Calculated properties

| Compound | Symmetry | Functional | Result |
|---|---|---|---|
| La₂Ir₂Ga | C2/c | DFT-r2SCAN | quadrupole coupling size (Ir) 745 MHz; highest NQR line (Ir) 404 MHz |
| Sr₄MgAu | P2₁/m | DFT-r2SCAN | quadrupole coupling size (Au) 86.5 MHz; highest NQR line (Au) 48.9 MHz |